r²SCAN run on δ-Pd2Al3 finished: root-mean-square displacement of Pd along one axis at 0 K = 0.035 angstrom, root-mean-square displacement of Al along one axis at 0 K = 0.052 angstrom